{"compound": "Na2SeS", "space_group": "P63mc", "method": "PET-OMat-S (machine-learned potential)", "transverse wave speed cT in a polycrystalline solid [km s⁻¹]": 2.150, "Debye characteristic temperature from elastic data [K]": 246.0}